Q: What does HSE06 give for N$_2$H$_8$K$_3$Al$_4$TaF$_{22}$ (P1)?
A: The computed least direct gap is 6.94 eV, the density is 2.94 g/cm³ and the energy above competing phases is 24 meV/atom.

Task: estimate the r2SCAN+rVV10 result for Co$_3$Mn$_4$SiO$_{16}$H$_3$ (P1).
Answer: shear modulus 156 GPa and Young's modulus 381 GPa

Q: What does r2SCAN+rVV10 give for the indium bismuth antimonide In$_4$Bi$_3$Sb (P4mm)?
A: The magnetic moment is 0.00 μB per atom.

Task: estimate the r2SCAN+rVV10 result for the zirconium vanadium telluride ZrVTe$_4$ (Pc).
Answer: volume 28.4 Å³ per atom

Q: What does r2SCAN+U give for the gallium vanadium oxide GaVO$_3$ (R3c)?
A: The lead of the best altermagnetic order over the best other is -21.8 meV per magnetic atom.

Task: estimate the r²SCAN result for the (11$\bar{2}$6) surface plane of β-TeO$_3$.
Answer: surface energy 1.34 J/m²

Task: estimate the r²SCAN result for HfFeAlH (C2/m).
Answer: volume 12.2 Å³ per atom

Q: What does r2SCAN+rVV10 give for SnMg$_2$PBr$_3$ (P$\bar{3}$m1)?
A: The formation energy is -1.10 eV per atom.